DFT results

Calculations on niobium replacing hafnium in m-hafnium(IV) oxide (net spin 0 μB at charge +1 and 1 μB at charge 0) with DD-r2SCAN (remark: such barriers missed their lab check, and real ones can be far lower) yield a classical electron-capture energy barrier from the crossing of the configuration-coordinate curves, initial charge +1 of 0.60 eV and a Marcus barrier for conduction-band electron capture by the +1 charge state of 0.59 eV.